r²SCAN on HSE06 geometries gives As on Si's site next to Zr on Si's site in alpha-quartz SiO2 in P3221 (charge 0, spin 1/2, about C1 symmetry, nucleus: O with 1 Si at 1.63 Å, 1 As at 1.86 Å and 1 Zr at 2.84 Å, 1.86 Å from the atom with the most spin) (remark: this charge is never the stable one) a quadrupole coupling eQVzz/h of ¹⁷O of -5.58 MHz and a net spin on the atom (in its Voronoi cell) of 0.228 electrons.

PBEsol on HSE06 geometries gives Ti on Hf's site next to Zr on Hf's site in monoclinic HfO2 in P21/c (charge +1, spin 1/2, about C1 symmetry, nucleus: O with 3 Hf at 2.03 to 2.19 Å, 2.76 Å from the atom with the most spin) (remark: the sign means little, as η is near 1) a quadrupole coupling eQVzz/h of ¹⁷O of -1.27 MHz.

r²SCAN on HSE06 geometries gives the N–F complex ($\mathrm{N_{O}}$–$\mathrm{F_{O}}$) in C-type yttrium oxide (charge +1, spin 1/2, about C1 symmetry, nucleus: O with 4 Y at 2.21 to 2.34 Å, 4.64 Å from the atom with the most spin) a quadrupole coupling eQVzz/h of ¹⁷O of -0.75 MHz and a net spin on the atom (in its Voronoi cell) of 0.018 electrons.

r²SCAN on HSE06 geometries predicts that F on O's site next to Y on Al's site in α-Al2O3 in R-3c (charge 0, spin 1/2, about C1 symmetry, nucleus: O with 4 Al at 1.85 to 1.96 Å, 3.53 Å from the atom with the most spin) (remark: this charge is never the stable one) has a quadrupole coupling eQVzz/h of ¹⁷O of 1.73 MHz and a net spin on the atom (in its Voronoi cell) of 0.042 electrons.

PBEsol on HSE06 geometries gives the vacancy–Zr complex ($\mathrm{Vac_{In}}$–$\mathrm{Zr_{In}}$) in bixbyite indium oxide in No. 206 (charge -1, spin 1/2, on the In site with 6 O at a mean 2.18 Å and the In site with 6 O at a mean 2.19 Å, about C1 symmetry, nucleus: O with 4 In at 2.16 to 2.22 Å, 2.66 Å from the atom with the most spin) (remark: this charge is never the stable one; the sign means little, as η is near 1) a quadrupole coupling eQVzz/h of ¹⁷O of -1.29 MHz.

r²SCAN on HSE06 geometries predicts that Mo on Zr's site in monoclinic ZrO2 in P21/c (charge -1, spin 3/2, about C1 symmetry, nucleus: O with 3 Zr at 2.14 to 2.25 Å and 1 Mo at 2.16 Å, 2.16 Å from the atom with the most spin) has a quadrupole coupling eQVzz/h of ¹⁷O of -1.58 MHz and a net spin on the atom (in its Voronoi cell) of 0.060 electrons.

PBEsol on HSE06 geometries predicts that Na on Mg's site next to a vacancy of O in MgO in Fm-3m (charge 0, spin 1/2, about C4v symmetry, nucleus: O with 6 Mg at 2.09 to 2.14 Å, 3.67 Å from the atom with the most spin, mean of 4 alike) (remark: the sign means little, as η is near 1) has a quadrupole coupling eQVzz/h of ¹⁷O of -0.57 MHz.

r²SCAN on HSE06 geometries gives the Y–Ta complex ($\mathrm{Y_{Hf}}$–$\mathrm{Ta_{Hf}}$) in ordered Hf$_{0.5}$Zr$_{0.5}$O$_2$ in No. 7 (polar orthorhombic phase, Hf and Zr in alternate (001) planes, charge +1, spin 1/2, about C1 symmetry, nucleus: O with 2 Hf at 2.06 to 2.11 Å and 1 Zr at 2.18 Å, 2.71 Å from the atom with the most spin) (remark: a lower, rearranged state exists) a quadrupole coupling eQVzz/h of ¹⁷O of 0.74 MHz and a net spin on the atom (in its Voronoi cell) of 0.062 electrons.

r²SCAN on HSE06 geometries gives the N–B complex ($\mathrm{N_{O}}$–$\mathrm{B_{Si}}$) in sinoite (disilicon dinitride oxide) (charge -1, spin 1/2, about C1 symmetry, nucleus: O with 2 Si at 1.61 to 1.63 Å, 5.01 Å from the atom with the most spin) a quadrupole coupling eQVzz/h of ¹⁷O of -5.11 MHz and a net spin on the atom (in its Voronoi cell) of 0.003 electrons.

r²SCAN on HSE06 geometries gives substitutional Rh on the Sn site ($\mathrm{Rh_{Sn}}$) in rutile tin dioxide in No. 136 (charge 0, spin 1/2, about D2h symmetry, nucleus: O with 1 Rh at 1.97 Å and 2 Sn at 2.10 Å, 1.97 Å from the atom with the most spin, mean of 2 alike) a quadrupole coupling eQVzz/h of ¹⁷O of 5.51 MHz and a net spin on the atom (in its Voronoi cell) of 0.107 electrons.

r²SCAN on HSE06 geometries predicts that potassium at the zinc position in zincite (zinc oxide) (charge 0, spin 1/2, about Cs symmetry, nucleus: O with 3 Zn at 2.04 to 2.07 Å and 1 K at 2.39 Å, with the most spin) has a quadrupole coupling eQVzz/h of ¹⁷O of -3.02 MHz and a net spin on the atom (in its Voronoi cell) of 0.394 electrons.

DFT-HSE06 predicts that the H–H complex ($\mathrm{H_{i}}$–$\mathrm{H_{i}}$) in zircon (ZrSiO$_4$) (charge -1, spin 1/2, about C1 symmetry, nucleus: O with 1 Si at 1.61 Å and 2 Zr at 2.22 to 2.23 Å, 2.23 Å from the atom with the most spin) (remark: this charge is never the stable one; the sign means little, as η is near 1) has a quadrupole coupling eQVzz/h of ¹⁷O of -2.62 MHz and a field-gradient asymmetry η of 0.94.